Computed values

Calculations on the reaction OH* → H* + O* on Al-terminated Ni2Al3(10-11) with RPBE//rev-vdW-DF2 (remark: not checked against measurements) yield a ΔrE for separately adsorbed species of -0.60 eV.
Calculations on the reaction CH3OH* → CH2OH* + H* on Ir(111) precovered with 3.9 CO per nm² (1.03 nm² cell) with r2SCAN+rVV10//rev-vdW-DF2 (remark: not checked against measurements) yield a ΔrE for separately adsorbed species of -0.15 eV.
Calculations on the reaction Si2H6* + Cl* → SiH3SiH2* + HCl* on Si-terminated CoSi2(111) precovered with 9.0 Cl per nm² (1.12 nm² cell) with rev-vdW-DF2 (remark: not checked against measurements; the surface itself rearranges; the layer rearranges into a higher form than its reference, and a lower one may exist; an adsorbed state may be short-lived; may include a further rebuilding of the surface) yield a ΔrE for separately adsorbed species of 0.74 eV.
Calculations on the reaction Al(CH3CH(CH2)CH3)2(acac)* → Al(CH3CH(CH2)CH3)(acac)* + CH3CH(CH2)CH3* on Al-terminated NiAl(100) (acac: acetylacetonate) with RPBE//rev-vdW-DF2 (remark: this method puts whole depositions too far uphill) yield a ΔrE for separately adsorbed species of -0.80 eV.
Calculations on the etch step (*Si)3SiI + I2(g) → (*Si)2SiI2 + *SiI (I2 breaking the Si-Si back bond) on Si(111) with a single hydrogen atom chemisorbed on each first-layer silicon atom (1.15 nm² cell) with rev-vdW-DF2//r2SCAN+rVV10 (remark: not checked against measurements; a ligand bridges two atoms, which the equation doesn't show; other bonds change too) yield an energy change on forming the product from the separated reactants of 1.84 eV.
Calculations on the reaction AlClF* → AlF* + Cl* on Al-terminated D023-ZrAl3(110) with RPBE//rev-vdW-DF2 (remark: this method puts whole depositions too far uphill) yield a ΔrE for separately adsorbed species of 0.17 eV.
With optB88-vdW//rev-vdW-DF2, we obtain for the reaction Si(CH3)(OC(CH3)(CHC(CH3)(O)))* → acac* + SiCH3* on Pt(111) (acac: acetylacetonate) (remark: not checked against measurements) a ΔrE for separately adsorbed species of 0.70 eV.
With optB88-vdW//rev-vdW-DF2, we obtain for the surface reaction CH3CCH_ads → CH2CCH_ads + H_ads on RuAl(110), Al/Ru termination (remark: not checked against measurements) a ΔrE for separately adsorbed species of 0.38 eV.
Calculations on the reaction SiH2(NEt2)2 → SiH2(NEt2)* + NEt2* (dissociative adsorption) on bare alpha-quartz SiO2 (0001) with bridging-oxygen (siloxane) termination (1.44 nm² cell) with r2SCAN+rVV10 (remark: not checked against measurements; another bond may react more easily; may be largely strain) yield an E(product) − E(separated reactants) of 3.10 eV.